DFT results

Crystal & Space group & Functional & Result \\
\hline
Bi$_3$SbSe$_6$ & Pm, no. 6 & r2SCAN+D3(BJ) & mean distance from Bi to its 6 nearest neighbours 2.957 Å; mean distance from Sb to its 6 nearest neighbours 2.915 Å \\
ScBiSe2Cl2 & Cm & r2SCAN+D3(BJ) & mean distance from Bi to its 6 nearest neighbours 2.894 Å; mean distance from Sc to its 6 nearest neighbours 2.637 Å \\
Ba$_4$Tl$_3$InBi$_4$ & Cm, no. 8 & GGA-PBEsol & mean distance from Bi to its 6 nearest neighbours 3.290 Å \\